{"compound": "substrate-free ZrO2 film 5 cation layers thick, cut parallel to the (-111) plane of the monoclinic P21/c crystal", "system": "with 3 HCl taken up on each face per 44 Å² cell", "method": "one-shot HSE06 on r2SCAN+rVV10 orbitals and geometries", "remark": "not checked against measurements; sensitive to the arrangement of H; the k-mesh can miss a band edge", "Eea relative to the bulk conduction-band edge (mean of both sides) [eV]": 4.19}
{"compound": "vacuum-separated HfO2 (101) slab containing 6 cation planes and constructed from the non-centrosymmetric orthorhombic structure (space group Pca2_1)", "system": "polar axis c, 1×2 cell, with 1 × (O²⁻ added on the positive face and O²⁻ taken off on the negative face) per 73 Å² cell", "method": "one-shot HSE06 on r2SCAN+rVV10 orbitals and geometries", "remark": "not checked against measurements; the k-mesh can miss a band edge", "electron affinity from the bulk CBM at the positive polar surface [eV]": 1.61, "E_vac − E_CBM(bulk) at the negative polar face [eV]": 1.34}
{"compound": "self-standing TiO2(001) film of 6 cationic layers derived from the bulk brookite structure", "system": "indexed on a 9.2 × 5.4 × 5.1 Å cell, with 7 H2O taken up on each face per 50 Å² cell", "method": "r2SCAN+rVV10", "remark": "not checked against measurements; some molecules are loosely bound and turn easily; sensitive to the arrangement of H; the k-mesh can miss a band edge", "Eea relative to the bulk conduction-band edge (mean of both sides) [eV]": 4.13}
{"compound": "free-standing Hf0.5Zr0.5O2 slab (parent phase: non-polar orthorhombic Pbcn, orientation: (111), cation layers: 5)", "system": "indexed on a 4.9 × 5.7 × 5.2 Å cell, Hf and Zr in alternate planes, at +1.5% biaxial strain, bare", "method": "one-shot HSE06 on r2SCAN+rVV10 orbitals and geometries", "remark": "not checked against measurements; the k-mesh can miss a band edge", "electron affinity (EA) from the bulk conduction band minimum, higher-vacuum-level face [eV]": 2.21, "electron affinity from the bulk CBM at the surface with the lower vacuum level [eV]": 2.10}